{"formula": "TiN", "sg": "Fm-3m", "case": "on the lattice of ZrN", "xc": "PBEsol", "Poisson's ratio (Hill average)": 0.129, "longitudinal speed of sound in a polycrystal [km/s]": 6.836, "transverse speed of sound in a polycrystal [km/s]": 4.463, "elastic Debye temperature [K]": 639.5, "experiment": "unstrained TiN (B1, Fm-3m): Debye temperature = 636 K (calorimetric, computed per mole of metal atoms only, low-temperature specific heat); unstrained TiN (cubic, Fm-3m): Poisson's ratio = 0.19"}